DFT results

r2SCAN+rVV10 gives an MFM capacitor at V = 0 (film: Pca21 ZrO2 (001), both electrodes: MoN (0001) with Mo termination) (single-domain film of 8 cation layers, sharp interfaces, MoN (NiAs structure) strained to the film lattice, P relative to cubic fluorite) (remark: not checked against measurements; the electrode is strained by up to 7.6%) a zero-field out-of-plane polarisation of the structure at the film centre, referenced to the cubic fluorite phase of 63.6 μC/cm2, a D at the film center of 65.5 μC/cm2 and a mid-film strain along the film normal, referenced to bulk with identical in-plane lattice constants of -0.4 %. r2SCAN+rVV10 gives a shorted thin-film capacitor of wurtzite-structured GaN(0001) with Zr-terminated ZrN(111) as top and bottom electrodes (sharp-interface monodomain model, 8 cation planes, ZrN (NaCl prototype, Fm-3m) strained to the film's in-plane cell) (remark: not checked against measurements; carriers spilled into the film in r2SCAN+rVV10, so barriers and fields reflect a pinned band edge, not the interface) an out-of-plane zero-field polarization of the structure at the film center, relative to the layered hexagonal phase of 138.2 μC/cm2 and a D at the film center of 143.6 μC/cm2. r2SCAN+rVV10 gives a shorted capacitor of wurtzite Al0.67Sc0.33N (0001) between Al(111) electrodes (16 cation planes thick, ordered alloy with zigzag chains of the rarer cation, fcc Al strained to fit the film, abrupt single-domain model) (remark: not checked against measurements; an electrode reconstructed) an out-of-plane zero-field polarization of the structure at the film center, relative to the layered hexagonal phase of 106.9 μC/cm2, a D at the film center of 107.2 μC/cm2 and a mid-film strain along the film normal, referenced to bulk with identical in-plane lattice constants of 0.1 %. r2SCAN+rVV10 gives a shorted thin-film capacitor of wurtzite-structured Ga0.67Sc0.33N(0001) with N-terminated TiN(111) as top and bottom electrodes (8 cation layers, ordered alloy whose minority cations form zigzag chains, rocksalt TiN pseudomorphic to the film, single ferroelectric domain, abrupt junctions) (remark: not checked against measurements) an out-of-plane zero-field polarization of the structure at the film center, relative to the layered hexagonal phase of 112.0 μC/cm2, a D at the film center of 110.2 μC/cm2, a mid-film strain along the film normal, referenced to bulk with identical in-plane lattice constants of -0.1 % and a mean bulk cation–anion polar displacement along the out-of-plane direction of 0.58 Å. r2SCAN+rVV10 predicts that a shorted capacitor of monoclinic (P21/c) ZrO2 (001) between Ti-ended TiN(111) electrodes (8 cation planes thick, clamped to the polar phase's lattice, twofold axis a along the polar phase's long axis, rock-salt TiN strained to fit the film, abrupt single-domain model) (remark: not checked against measurements) has a zero-field out-of-plane polarisation of the structure at the film centre, referenced to the cubic fluorite phase of 0.0 μC/cm2, a D at the film center of 0.0 μC/cm2 and a mid-film strain along the film normal, referenced to bulk with identical in-plane lattice constants of 1.3 %. r2SCAN+rVV10 predicts that a Hf0.5Zr0.5O2(001) thin-film capacitor (polar Pca2_1 phase) with TaN(001) electrodes at zero bias (short circuit) (ordered alloy, 8 cation layers thick, TaN (NaCl structure) strained to the film's in-plane lattice, single-domain state, abrupt interfaces, polarization zero at cubic fluorite) (remark: not checked against measurements; the electrode is strained by up to 6.9%) has a zero-field out-of-plane polarisation of the structure at the film centre, referenced to the cubic fluorite phase of 50.1 μC/cm2, a D at the film center of 49.2 μC/cm2 and a mid-film strain along the film normal, referenced to bulk with identical in-plane lattice constants of 0.2 %. r2SCAN+rVV10 gives a shorted MIM capacitor with a wurtzite AlN(0001) dielectric and Ag(110) electrodes (monodomain ferroelectric 8 cation layers thick, fcc Ag constrained to its in-plane lattice, abrupt interfaces) (remark: not checked against measurements; the electrode is strained by up to 7.0%; an electrode reconstructed) an out-of-plane zero-field polarization of the structure at the film center, relative to the layered hexagonal phase of 131.0 μC/cm2, a D at the film center of 127.6 μC/cm2 and a mid-film strain along the film normal, referenced to bulk with identical in-plane lattice constants of -0.4 %. r2SCAN+rVV10 predicts that a shorted thin-film capacitor of wurtzite-structured Zn0.67Mg0.33O(0001) with N-terminated TaN(111) as top and bottom electrodes (8 cation layers, ordered alloy whose minority cations form zigzag chains, rocksalt TaN pseudomorphic to the film, single ferroelectric domain, abrupt junctions) (remark: not checked against measurements; an electrode reconstructed; carriers spilled into the film in r2SCAN+rVV10, so barriers and fields reflect a pinned band edge, not the interface) has an out-of-plane zero-field polarization of the structure at the film center, relative to the layered hexagonal phase of 83.9 μC/cm2. r2SCAN+rVV10 predicts that a ferroelectric Pca2_1 Hf0.5Zr0.5O2(001) film sandwiched between Mo(110) electrodes under short-circuit conditions (8 cation layers thick, ordered alloy, bcc Mo strained to match the film, abrupt interfaces, single domain, polarization relative to cubic fluorite, 1/2 extra O per outermost cation at the top interface, P pointing toward that interface) (remark: not checked against measurements) has a zero-field out-of-plane polarisation of the structure at the film centre, referenced to the cubic fluorite phase of 54.0 μC/cm2, a D at the film center of 53.8 μC/cm2, a mid-film strain along the film normal, referenced to bulk with identical in-plane lattice constants of 0.0 % and a mean bulk cation–anion polar displacement along the out-of-plane direction of 0.29 Å. r2SCAN+rVV10 gives a shorted capacitor of wurtzite AlN (0001) between Ru(0001) electrodes (8 cation planes thick, hcp Ru strained to fit the film, abrupt single-domain model) (remark: not checked against measurements) an out-of-plane zero-field polarization of the structure at the film center, relative to the layered hexagonal phase of 135.6 μC/cm2, a mid-film strain along the film normal, referenced to bulk with identical in-plane lattice constants of 0.0 % and a mean bulk cation–anion polar displacement along the out-of-plane direction of 0.59 Å. r2SCAN+rVV10 predicts that a shorted capacitor of wurtzite GaN (0001) between Al(111) electrodes (8 cation planes thick, fcc Al strained to fit the film, single domain) (remark: not checked against measurements; an electrode reconstructed; an interface reacted) has an out-of-plane zero-field polarization of the structure at the film center, relative to the layered hexagonal phase of 134.1 μC/cm2 and a mid-film strain along the film normal, referenced to bulk with identical in-plane lattice constants of -0.1 %. r2SCAN+rVV10 predicts that a shorted capacitor of wurtzite Al0.75Sc0.25N (0001) between Si-ended CoSi2(111) electrodes (8 cation planes thick, ordered alloy with zigzag chains of the rarer cation, fluorite-type CoSi2 strained to fit the film, abrupt single-domain model) (remark: not checked against measurements; an electrode reconstructed) has an out-of-plane zero-field polarization of the structure at the film center, relative to the layered hexagonal phase of 118.5 μC/cm2, a D at the film center of 119.8 μC/cm2 and a mid-film strain along the film normal, referenced to bulk with identical in-plane lattice constants of 0.2 %. r2SCAN+rVV10 predicts that a short-circuited Al(001)/KNbO3(001)/Al(001) capacitor with a tetragonal P4mm film (17 cation planes thick, ending in NbO2, fcc Al strained to fit the film, abrupt single-domain model) (remark: not checked against measurements; carriers spilled into the film in r2SCAN+rVV10, so barriers and fields reflect a pinned band edge, not the interface) has an out-of-plane zero-field polarization of the structure at the film center of 35.5 μC/cm2. r2SCAN+rVV10 gives a short-circuited Pd(001)/KNbO3(001)/Pd(001) capacitor with a tetragonal P4mm film (17 cation planes thick, ending in KO, fcc Pd strained to fit the film, abrupt single-domain model) (remark: not checked against measurements) an out-of-plane zero-field polarization of the structure at the film center of 28.7 μC/cm2, a D at the film center of 27.6 μC/cm2, a mid-film strain along the film normal, referenced to bulk with identical in-plane lattice constants of -0.8 % and a mean bulk cation–anion polar displacement along the out-of-plane direction of 0.14 Å. r2SCAN+rVV10 gives a shorted capacitor of tetragonal (P42/nmc) Hf0.5Zr0.5O2 (100) between Ti-ended TiN(111) electrodes (8 cation planes thick, ordered alloy, clamped to the polar phase's lattice, pseudocubic indices, fourfold axis in the plane along the polar phase's long axis, rock-salt TiN strained to fit the film, abrupt single-domain model) (remark: not checked against measurements) a zero-field out-of-plane polarisation of the structure at the film centre, referenced to the cubic fluorite phase of 0.2 μC/cm2, a D at the film center of 0.2 μC/cm2 and a mid-film strain along the film normal, referenced to bulk with identical in-plane lattice constants of 0.0 %. r2SCAN+rVV10 predicts that a short-circuited Pd(001)/BaTiO3(001)/Pd(001) capacitor with a tetragonal P4mm film (17 cation planes thick, ending in BaO, fcc Pd strained to fit the film, abrupt single-domain model) (remark: not checked against measurements) has an out-of-plane zero-field polarization of the structure at the film center of 31.5 μC/cm2, a D at the film center of 31.0 μC/cm2, a mid-film strain along the film normal, referenced to bulk with identical in-plane lattice constants of -0.2 % and a mean bulk cation–anion polar displacement along the out-of-plane direction of 0.14 Å. r2SCAN+rVV10 gives a short-circuited Pt(001)/PbTiO3(001)/Pt(001) capacitor with a tetragonal P4mm film (17 cation planes thick, ending in TiO2, fcc Pt strained to fit the film, abrupt single-domain model, with Sn in place of all the outermost cations at its top interface, polarized away from the top interface) (remark: not checked against measurements) an out-of-plane zero-field polarization of the structure at the film center of 90.8 μC/cm2, a D at the film center of 90.5 μC/cm2, a mid-film strain along the film normal, referenced to bulk with identical in-plane lattice constants of -0.1 % and a mean bulk cation–anion polar displacement along the out-of-plane direction of 0.41 Å. r2SCAN+rVV10 gives the short-circuited Au/o-Hf0.5Zr0.5O2/Au heterostructure (polar Pca2_1 phase, all layers (111)-oriented) (idealized single-domain stack with sharp interfaces, ordered alloy film of 6 cation planes, its in-plane lattice imposed on cubic close-packed Au, polarization taken as the change from cubic fluorite) (remark: not checked against measurements; the electrode is strained by up to 7.2%; an electrode reconstructed) a zero-field out-of-plane polarisation of the structure at the film centre, referenced to the cubic fluorite phase of 28.0 μC/cm2, a D at the film center of 26.8 μC/cm2 and a mid-film strain along the film normal, referenced to bulk with identical in-plane lattice constants of -0.1 %. r2SCAN+rVV10 gives a slab of hexagonal wurtzite Al0.67Sc0.33N(0001) in contact on both sides with the (0001) surface of short-circuited ruthenium electrodes (6-cation-layer film, minority cations ordered in zigzag chains, hcp-Ru electrodes strained to the film lattice, monodomain model with sharp interfaces) (remark: not checked against measurements; the film is so thin that its interfaces distort its middle) an out-of-plane zero-field polarization of the structure at the film center, relative to the layered hexagonal phase of 108.3 μC/cm2, a D at the film center of 110.3 μC/cm2 and a mid-film strain along the film normal, referenced to bulk with identical in-plane lattice constants of 0.3 %. r2SCAN+rVV10 gives a short-circuited Pt(001)/BaTiO3(001)/Pt(001) capacitor with a tetragonal P4mm film (9 cation planes thick, ending in TiO2, fcc Pt strained to fit the film, abrupt single-domain model, polarity named as it started) (remark: not checked against measurements; the film is so thin that its interfaces distort its middle; the film lost most of its polarization as it relaxed; carriers spilled into the film in r2SCAN+rVV10, so barriers and fields reflect a pinned band edge, not the interface) an out-of-plane zero-field polarization of the structure at the film center of 1.9 μC/cm2 and a D at the film center of 1.7 μC/cm2. r2SCAN+rVV10 gives a short-circuited Ir(001)/BaTiO3(001)/Ir(001) capacitor with a tetragonal P4mm film (17 cation planes thick, ending in BaO, fcc Ir strained to fit the film, abrupt single-domain model) (remark: not checked against measurements; carriers spilled into the film in r2SCAN+rVV10, so barriers and fields reflect a pinned band edge, not the interface) an out-of-plane zero-field polarization of the structure at the film center of 42.2 μC/cm2 and a D at the film center of 43.9 μC/cm2. r2SCAN+rVV10 gives a shorted capacitor of monoclinic (P21/c) ZrO2 (001) between Si-ended CoSi2(001) electrodes (8 cation planes thick, clamped to the polar phase's lattice, twofold axis a along the polar phase's long axis, fluorite-type CoSi2 strained to fit the film, abrupt single-domain model) (remark: not checked against measurements) a zero-field out-of-plane polarisation of the structure at the film centre, referenced to the cubic fluorite phase of 0.1 μC/cm2, a D at the film center of 0.1 μC/cm2 and a mid-film strain along the film normal, referenced to bulk with identical in-plane lattice constants of 1.3 %.